Simulation summary

the reaction cyclo[CH2CH2CHCHCH]* → CpH* + H* on Mo(111) | rev-vdW-DF2 (remark: not checked against measurements) | reaction energy (each species adsorbed separately): -0.29 eV
clean Co(0001) surface, reaction [C6H17N2Si]* + HfCl4 → Cl* + [C6H17N2Si]HfCl3* at a full inhibitor layer of bis(dimethylamino)dimethylsilane (bound by SiMe2(NMe2)2 → SiC6H17N2* + ½ H2; 0.7 per nm²), 1.47 nm² cell | rev-vdW-DF2//r2SCAN+rVV10 (remark: not checked against measurements; other bonds change too) | reaction energy (from the separated reactants to the adsorbed products): -1.55 eV
hydroxylated m-HfO$_2$($\bar{1}$11) (2.3 terminal OH nm⁻², 2.3 bridging OH nm⁻²), reaction O-H* + HfCp(NMe2)3 → O-Hf(C5H5)(NMe2)2* + HNMe2 (first ligand exchange), 1.31 nm² cell | RPBE//r2SCAN+rVV10 (remark: not checked against measurements; other bonds change too) | reaction energy (from the separated reactants to the separated products): 0.23 eV | reaction energy (from the separated reactants to the adsorbed products, before desorption): 1.31 eV
TiN (100), bare, reaction WOCl4 → WOCl3* + Cl*, 1.16 nm² cell | RPBE//r2SCAN+rVV10 (remark: not checked against measurements) | reaction energy (from the separated reactants to the adsorbed products): -2.44 eV
a-TiO$_2$ with a surface OH coverage of 4.1 per nm², reaction MoO2(acac)2 → MoO2(acac)* + acac* (MoO2(acac)2 = bis(acetylacetonato)dioxomolybdenum), 1.46 nm² cell | r2SCAN+rVV10 (remark: not checked against measurements; one patch of a glass that a learned potential made) | reaction energy (from the separated reactants to the adsorbed products): -2.12 eV
the reaction Ta(NH2)I* → Ta(NH2)* + I* on N-terminated ε-TaN(10-11) | rev-vdW-DF2 (remark: this method puts whole depositions too far uphill) | reaction energy (each species adsorbed separately): 0.00 eV
surface reaction H$_2$(ad) → 2 H(ad) on Ru(0001) with coadsorbed C$_2$H$_5$ (5.9 nm⁻²), 1.02 nm² cell | RPBE//rev-vdW-DF2 (remark: not checked against measurements; a stray imaginary mode, so a lower structure may lie near; an adsorbed state may be short-lived) | reaction energy (each species adsorbed separately): -0.96 eV
*CH$_3$CO + *O → *CH$_2$CO + *OH on W(110) | optB88-vdW//rev-vdW-DF2 (remark: not checked against measurements) | reaction energy (each species adsorbed separately): 1.08 eV
SiBr$_2$I* dissociation to SiBrI* + Br* over Si-terminated HfSi(210) (lattice constants b < c < a) | RPBE//rev-vdW-DF2 (remark: not checked against measurements) | reaction energy (each species adsorbed separately): -0.36 eV
surface reaction AlH(CH$_3$)I* → AlH(CH$_3$)* + I* on the Al-terminated γ-TiAl(110) surface | r2SCAN+rVV10//rev-vdW-DF2 (remark: this method puts whole depositions too far uphill; the slab's lower magnetic state isn't used) | reaction energy (each species adsorbed separately): 0.05 eV
hydrogen-terminated Si(001)-2×1 surface with SB steps in the rebonded configuration, reaction Cl(g) + H* → HCl(g) (abstraction by a radical) at a surface Si atom that is rebonded to a step, 4.73 nm² cell | HSE06-D3(BJ)//r2SCAN+rVV10 with a CCSD(T) cluster correction (remark: not checked against measurements; the path is probably at a poor site) | reaction energy (from the separated reactants to the separated products): -0.96 eV | reaction energy (from the separated reactants to the adsorbed products, before desorption): -1.09 eV | desorption energy of the gaseous product: 0.14 eV
decomposition of surface-bound CH$_3$N(CH$_2$)CH$_3$ to surface-bound CH$_3$N(CH)CH$_3$ and hydrogen adatom on Rh(111) | optB88-vdW//rev-vdW-DF2 (remark: not checked against measurements) | reaction energy (each species adsorbed separately): -0.08 eV
clean Si(001)-2×1, reaction Si3H8(g) → SiH(SiH3)2* + H* (dissociative adsorption) at neighbouring atoms of two dimers in one row (bare Si and bare Si), 2.36 nm² cell | HSE06-D3(BJ)//r2SCAN+rVV10 (remark: not checked against measurements; a state with two lone dangling bonds may have a lower, spin-polarized form) | reaction energy (from the separated reactants to the product): -2.71 eV
dissociation of adsorbed Cu(CF$_3$C(O)CC(CF$_3$)O) into Cu* and CF$_3$C(O)CC(CF$_3$)O* on Cu(111) | optB88-vdW//rev-vdW-DF2 (remark: this method puts whole depositions too far uphill) | reaction energy (each species adsorbed separately): 0.16 eV
dissociation of cyclo[C(CH$_2$)CCHCHCH]* into cyclo[C(CH)CCHCHCH]* and H* on the Si-terminated PtSi(011) surface (axes b < a < c) | r2SCAN+rVV10//rev-vdW-DF2 (remark: not checked against measurements) | reaction energy (each species adsorbed separately): -0.25 eV
FSG (SiOF) with 7 at.% F (modeled as Si$_{36}$F$_8$O$_{68}$), reaction Si-F + H2O → Si-OH + HF of one molecule with one Si-F bond, lowest found in a search over such bonds | r2SCAN+rVV10 (remark: this method missed its lab check on reaction energies; the glass is a bond-switching model) | reaction energy (from the free gas and the empty glass, with the by-product removed to the gas, negative if favourable): 0.25 eV
reaction Ni(CH2CHCH2)(Cp)* → Ni(CH2CHCH2)* + (Cp)* on Ni(111) | RPBE//rev-vdW-DF2 (remark: this method puts whole depositions too far uphill) | reaction energy (each species adsorbed separately): -1.30 eV
hydroxylated m-ZrO$_2$($\bar{1}$11) surface (4.5 bridging OH/nm²), reaction Ru(chd)(CO)3 → RuC9H8O3* (in which its C bonds to the surface's O; Ru(chd)(CO)3 = tricarbonyl(1,3-cyclohexadiene)ruthenium), 1.33 nm² cell | ωB97M-V//r2SCAN+rVV10 (remark: not checked against measurements) | reaction energy (from the separated reactants to the adsorbed products): -0.39 eV
dried a-SiO$_2$ with strained, exposed Si sites and 1.4 free OH/nm², reaction Hf(NEtMe)4 → Hf(NEtMe)3* + NEtMe* (with further changes of bonds, opening one of the surface's Si-O bonds; Hf(NEtMe)4 = tetrakis(ethylmethylamido)hafnium), 1.45 nm² cell | HSE06-D3(BJ)//r2SCAN+rVV10 (remark: not checked against measurements; one patch of a glass that a learned potential made; other bonds change too; the slab has a lower form) | reaction energy (from the separated reactants to the adsorbed products, with the surface annealed): -6.10 eV
CH$_3$C(CH$_2$)NC(CH$_3$)NCCH$_2$* ⟶ CH$_2$C(CH$_2$)NC(CH$_3$)NCCH$_2$* + H* at the Ni-terminated (100) facet of δ-phase Ni$_2$Si (lattice constants b < a < c) | RPBE//rev-vdW-DF2 (remark: not checked against measurements) | reaction energy (each species adsorbed separately): 0.39 eV
loss of one F atom from adsorbed SiHF to the Ni/Si-terminated NiSi(111) surface, leaving SiH* and F* | optB88-vdW//rev-vdW-DF2 (remark: not checked against measurements) | reaction energy (each species adsorbed separately): -0.79 eV
the reaction Al(N(CH3)2)Cl2* → Al(N(CH3)2)Cl* + Cl* on Al/Ni-terminated NiAl(110) | optB88-vdW//rev-vdW-DF2 (remark: this method puts whole depositions too far uphill) | reaction energy (each species adsorbed separately): 0.40 eV
elementary step acac* + N$_2$H$_4$* -> Hacac* + NH$_2$NH* on the Ir(111) surface, Hacac: acetylacetone (enol), acac: acetylacetonate | r2SCAN+rVV10//rev-vdW-DF2 (remark: not checked against measurements) | reaction energy (each species adsorbed separately): -0.28 eV
SiI$_3$(a) → SiI$_2$(a) + I(a) on the Si-terminated (111) face of TiSi$_2$, Strukturbericht C54 | RPBE//rev-vdW-DF2 (remark: not checked against measurements) | reaction energy (each species adsorbed separately): -0.27 eV